{"formula": "BaIrZn", "sg": "P63/mmc", "xc": "r²SCAN", "ρ [g/cc]": 8.74, "energy relative to competing phases [meV/atom]": 109, "cohesion energy [eV per atom]": 3.80, "density of states at the Fermi energy [per eV per atom]": 0.47}
{"formula": "GeSe2", "sg": "Fd-3m", "experimental value": "GeSe2 (amorphous): density 4.22 g/cm³; GeSe2 (phase not stated): cohesive energy 3.14 eV per atom (heats of formation)", "xc": "r²SCAN+rVV10", "ρ [g/cc]": 5.65, "energy relative to competing phases [meV/atom]": 145, "cohesion energy [eV per atom]": 3.31, "density of states at the Fermi energy [per eV per atom]": 0.30}
{"formula": "tetragonal Li11Hg4Sn4SbTe20", "sg": "I-4", "xc": "r²SCAN+rVV10", "ρ [g/cc]": 5.21, "energy relative to competing phases [meV/atom]": 33, "cohesion energy [eV per atom]": 2.74}
{"formula": "monoclinic Cs2W2O7 (cesium ditungstate)", "sg": "P2_1/c", "xc": "r²SCAN+U+rVV10", "ρ [g/cc]": 6.80, "energy relative to competing phases [meV/atom]": -4}
{"formula": "tetragonal RhAl2", "sg": "I4/mmm", "xc": "r²SCAN", "ρ [g/cc]": 6.22, "energy relative to competing phases [meV/atom]": 43, "cohesion energy [eV per atom]": 5.04, "density of states at the Fermi energy [per eV per atom]": 0.26}
{"formula": "orthorhombic Ti18Mo6N23", "sg": "Pmmm", "xc": "r²SCAN", "ρ [g/cc]": 6.38, "energy relative to competing phases [meV/atom]": 35, "cohesion energy [eV per atom]": 6.43, "density of states at the Fermi energy [per eV per atom]": 0.35}
{"formula": "orthorhombic HfTaB3", "sg": "Cmcm", "xc": "r²SCAN", "ρ [g/cc]": 12.51, "energy relative to competing phases [meV/atom]": 18, "cohesion energy [eV per atom]": 7.55, "density of states at the Fermi energy [per eV per atom]": 0.14}
{"formula": "Sb10F29", "sg": "Cm", "xc": "r²SCAN+rVV10", "ρ [g/cc]": 4.77, "energy relative to competing phases [meV/atom]": 23, "cohesion energy [eV per atom]": 3.81}